First-principles data

ferroelectric o-phase (Pca21) Hf0.5Zr0.5O2 (001) layer between two grounded O-terminated RuO2 (100) contacts, 8 cation planes thick, ordered alloy, rutile RuO2 strained to fit the film, abrupt single-domain model, polarization counted from cubic fluorite, with 1/2 O removed and 1/2 F added for each outermost cation at its top interface, polarized toward the top interface / r²SCAN+rVV10 (remark: not checked against measurements; an electrode reconstructed) / zero-field Pz of the mid-film structure (cubic fluorite reference): 38.9 μC cm⁻² / dielectric displacement at the film centre: 35.2 μC cm⁻² / out-of-plane strain at the film center relative to bulk with the same in-plane lattice parameters: 0.3 %
short-circuited Pt(111)/Hf0.5Zr0.5O2(111)/Pt(111) capacitor with the film in the ferroelectric Pca2_1 phase, 6 cation planes thick, ordered alloy, fcc Pt strained to fit the film, abrupt single-domain model, polarization counted from cubic fluorite, with La in place of all the outermost cations and 1/2 O removed for each outermost cation at its top interface, polarized away from the top interface / r²SCAN+rVV10 (remark: not checked against measurements) / zero-field Pz of the mid-film structure (cubic fluorite reference): 21.8 μC cm⁻² / dielectric displacement at the film centre: 18.6 μC cm⁻² / out-of-plane strain at the film center relative to bulk with the same in-plane lattice parameters: 0.0 % / avg. out-of-plane polar cation–anion offset (bulk): 0.17 angstrom